Computed values

The reaction OH* + aniline → NHPh* + H2O (surface group's replacement) on hydroxylated wz-ZnO(0001) with 5.6 bridging OH per nm² (1.08 nm² surface cell) was studied in RPBE//r2SCAN+rVV10 (remark: not checked against measurements; a more strongly bound state lies off this path; the polar slab has an unscreened field), where its E_ads before reaction (negative = bound) equals -0.51 eV.